Within vdW-DF, La2ScAlO6 (No. 123) (remark: doubtful: it includes the strain energy of another functional's geometry) is found to have a ΔHf of -3.53 eV per atom. Within PBE, TiGaAl2Sb4 (No. 115) is found to have a ΔHf of -0.04 eV per atom. Ca3AsBr3 (No. 221) was studied in PBEsol, where its ΔHf equals -1.89 eV per atom. Within MACE-MPA-0 (machine-learned potential), TaNb2CN2 (No. 156) is found to have a ΔHf of -0.76 eV per atom. AlSc2N3 (No. 164) was studied in PET-OMat-S (machine-learned potential), where its ΔHf equals -1.67 eV per atom. Zr7V (P-6m2) was studied in BLYP (remark: doubtful: it includes the strain energy of another functional's geometry), where its ΔHf equals 0.13 eV per atom. PdS (No. 194) was studied in PBE, where its ΔHf equals -0.17 eV per atom. In the lab, PdS (P42/m) shows a formation enthalpy of -0.389 eV/atom. Within PBE+U, K3MnF6 (No. 2) is found to have a ΔHf of -3.00 eV per atom. LaYSc2O6 (No. 225) was studied in MACE-MPA-0 (machine-learned potential), where its ΔHf equals -3.35 eV per atom. ordered TlIn0.5Ga0.5Se2 (No. 121) was studied in LDA, where its ΔHf equals -0.51 eV per atom. Within PBE+U, Cs2CrGe3O9 (P-1) is found to have a ΔHf of -2.11 eV per atom. In2Ga3AlP6 (No. 8) was studied in PET-OMat-S (machine-learned potential), where its ΔHf equals -0.38 eV per atom. Within r2SCAN, ordered Mg0.2Zn0.8S (No. 160) (remark: doubtful: it includes the strain energy of another functional's geometry) is found to have a ΔHf of -1.11 eV per atom. InBPAs (Pmm2) was studied in PBEsol, where its ΔHf equals 0.13 eV per atom. KSrZrNbO6 (No. 131) was studied in PBEsol, where its ΔHf equals -3.00 eV per atom. Within PBEsol, NiFe (No. 74) is found to have a ΔHf of -0.01 eV per atom.